Task: estimate the DFT (r2SCAN) result for Ru1 Si1 (Pm-3m, no. 221) ((110)[001] shear at a constant hydrostatic pressure of 4 GPa, other stress components relaxed, stress and strain relative to the hydrostatic state) (remark: past the first instability in r2SCAN).
Answer: distance between the Ru-Si neighbours that the load stretches most (at 35% shear strain) 3.150 Å